r2SCAN+D3(BJ)+SOC run on IrMo5V6 (No. 71), neutral vanadium vacancy defect (Va_V) (8-fold site), periodic cell with 24 atoms finished: density of states within about 0.4 eV of the Fermi energy = 0.705 states/eV per atom
SevenNet-0 (machine-learned potential) run on Mo3Co (Pm-3n) finished: modulus of rigidity (Hill average) = 68.97 GPa, E_VRH = 190.8 GPa, elastic stiffness coefficient c11 = 430.2 GPa, elastic stiffness coefficient c12 = 193.6 GPa, elastic stiffness coefficient c44 = 47.30 GPa, highest phonon frequency at q = 0 for the cell used in the calculation = 274.0 1/cm